Within ωB97M-V//ωB97X-D3(BJ), the gas-phase dissociation IrO2Br2⁺ → IrO2Br⁺ + Br (remark: not checked against measurements; unsure, as CCSD(T) disagrees) is found to have a D(0 K) of 1.41 eV. Within transition-state theory on optB88-vdW//r²SCAN+rVV10, the reaction OH* + AcOH → OAc* + H2O (AcOH = acetic acid) on amorphous Al2O3 surface with an OH density of 7.2 nm⁻² (A = 1.11 nm², P = 10 Pa) (remark: r2SCAN+rVV10 missed its lab check on sticking probabilities; one patch of a glass that a learned potential made; the slab has a lower form; with estimated vibrations) is found to have a lg(k_rev/s⁻¹), T = 250 °C of 12.0 and a log10 γ (γ = reaction probability per collision) at 250 °C of 0.0. An O atom (bonded to 1 In, 1 Ga and 1 Zn; 3.90 Å from the defect) at interstitial H (charge -1; as a hydroxyl; nearest metals Zn at 2.5 Å, Ga at 2.5 Å, Ga at 2.6 Å, Ga at 2.8 Å and Ga at 3.2 Å) in amorphous indium gallium zinc oxide with an atomic ratio of In:Ga:Zn = 2:3:1 was studied in HSE06 on r²SCAN geometries (remark: such values missed their lab check; a learned potential made the glass; metals trap two of the electrons, and in HSE06 such forms are almost never as stable as charge +1), where its ¹⁷O C_Q equals -5.39 MHz. Ti-doped polar orthorhombic ZrO2 (Pca2₁) with Ti on 6.25% of cation sites ((111) film, 0% epitaxial strain, one Zr30Ti2O64 SQS supercell) was studied in HSE06 on r²SCAN+rVV10 geometries (remark: not checked against measurements), where its calculated E_g (counting any defect levels) equals 4.69 eV.